DFT results

Calculations on Ca1 H1 Sb1 Zn1(11-20) (space group R3m, no. 160) (8.6 Å thick film) with mBEEF yield a calculated energy gap of 1.63 eV.